DFT results

Calculations on holes in Mg2CdZn2S5 (I-4m2) with r2SCAN + SOC yield a Seebeck coefficient (1e+18 cm⁻³ doping, 300 K) of 642 μV K⁻¹, a Seebeck coefficient (1e+19 cm⁻³ doping, 300 K) of 445 μV K⁻¹, a Seebeck coefficient (1e+20 cm⁻³ doping, 300 K) of 250 μV K⁻¹ and a Seebeck coefficient (1e+21 cm⁻³ doping, 300 K) of 88 μV K⁻¹.
Calculations on holes in PtAu2F6 (P21/c) with HSE06 + SOC yield a Seebeck coefficient (1e+18 cm⁻³ doping, 300 K) of 674 μV K⁻¹, a Seebeck coefficient (1e+19 cm⁻³ doping, 300 K) of 477 μV K⁻¹, a Seebeck coefficient (1e+20 cm⁻³ doping, 300 K) of 285 μV K⁻¹ and a Seebeck coefficient (1e+21 cm⁻³ doping, 300 K) of 123 μV K⁻¹.